{"formula": "wurtzite CdS", "sg": "P63mc", "measured": "band gap = 2.4 eV (bulk)", "xc": "HSE", "calculated band gap [eV]": 1.92}
{"formula": "C2SiSn", "sg": "P-4m2, #115", "case": "under biaxial strain of +1.6% in the (001) plane", "xc": "GW (G₀W₀@PBE)", "calculated band gap [eV]": 1.80}
{"formula": "C3Ge2PbSi4", "sg": "I-4m2, #119", "xc": "GGA-PBEsol", "density of states within about 0.2 eV of the Fermi level [states/eV per atom]": 0.121}
{"formula": "ClSbSn2", "sg": "P-6m2, #187", "xc": "GGA-PBEsol", "volume [Å³/atom]": 29.4}
{"formula": "BaPd2Sb2", "sg": "P4/mmm", "case": "-2% biaxial strain in the (001) plane", "xc": "r²SCAN", "volume [Å³/atom]": 25.4}
{"formula": "Ge7Si", "sg": "Cm, #8", "case": "under biaxial strain of +2% in the (010) plane", "xc": "r²SCAN", "lattice constant a [Å]": 15.12, "lattice constant b [Å]": 3.945, "lattice constant c [Å]": 7.016, "density [g/cm³]": 4.809, "mean distance to the nearest neighbour [Å]": 2.451, "shortest distance from Ge to its first shell of neighbours [Å]": 2.432}
{"formula": "AlAs2Ga", "sg": "Cm, #8", "case": "ε_[100] = +1.5%, uniaxial", "xc": "CHGNet 0.3.0 (machine-learned potential)", "volume [Å³/atom]": 23.7}
{"formula": "Ba2LaO6Sb", "sg": "R-3, #148", "case": "[1-100], [11-20] shear strain component = +2.25%", "xc": "GGA-PBEsol", "energy relative to the unstrained cell [meV/atom]": 0.797, "shear stress [GPa]": 0.788}